Calculated properties

According to MS1, ordered Ir₃Sn₀.₅Ge₀.₅ (P4₂/mcm) (remark: doubtful: it includes the strain energy of another functional's geometry) has an energy relative to the I-42m order of 14.93 meV/atom.

At the Hartree-Fock level, NaCuIn₂Se₄ (Ama2) (remark: doubtful: it includes the strain energy of another functional's geometry) shows an energy relative to the I-42m order of 55.19 meV/atom.

At the DFT (LDA) level, Cu₂TlAlSe₄ (Aem2) (remark: doubtful: it includes the strain energy of another functional's geometry) shows an energy relative to the I-42m order of 30.11 meV/atom.

According to vdW-DF-cx, ordered CdSn₀.₅Ge₀.₅As₂ (Aem2) (remark: doubtful: it includes the strain energy of another functional's geometry) has an energy relative to the I-42m order of -1.519 meV/atom.

According to DFT-r2SCAN, HfTi₂Pt₄Sb₄ (Aem2) has an energy relative to the I-42m order of -2.859 meV/atom.

According to DFT (LDA), Li₃AgI₄ (Pc) (remark: doubtful: it includes the strain energy of another functional's geometry) has an energy relative to the I-42m order of -0.156 meV/atom.

According to PET-OMAD-S (machine-learned potential), Li₂HgBr₄ (I4̄) has an energy relative to the I-42m order of 0.126 meV/atom.

According to DFT-r2SCAN, ordered In₀.₇₅Al₀.₂₅Sb (Pc) has an energy relative to the I-42m order of 3.409 meV/atom.

According to DFT-HSE06, BeZnPb₂As₄ (C2) (remark: doubtful: it includes the strain energy of another functional's geometry) has an energy relative to the I-42m order of -1.733 meV/atom.

At the DFT (LDA) level, Cu2HgSnTe4 (C2) (remark: doubtful: it includes the strain energy of another functional's geometry) shows an energy relative to the I-42m order of 2.260 meV/atom.

At the optB88-vdW+U level, ordered CuIn₀.₅Ga₀.₅Te₂ (Amm2) (remark: doubtful: it includes the strain energy of another functional's geometry) shows an energy relative to the I-42m order of 7.677 meV/atom.

According to DFT-r2SCAN, MgGa2SiAs4 (Aem2) has an energy relative to the I-42m order of 24.85 meV/atom.